DFT results

When the (100) surface plane of TiSiO₄ (Cmmm) (9.4 Å slab) is calculated with WC, the ionization potential is 7.5 eV.
When the (112̄0) surface plane of ordered AlP₀.₇₅As₀.₂₅ (R3m) (5.9 Å slab) is calculated with PBE+D3(BJ), the ionization potential is 5.5 eV.